Simulation summary

near-interface P–H complex (P on the Si site) in Si4O5N2/Si(001), z = 7.7 Å into Si, with z = 0 at interface 1
functional: DFT-r2SCAN
remark: one site in one model; not checked against measurements
binding energy (positive if bound) relative to interstitial H 5.5 Å into the Si (Fermi level at mid-gap of Si): 0.27 eV
binding energy (positive if bound) relative to interstitial H 5.5 Å into the Si (Fermi level at the CBM of Si): 0.72 eV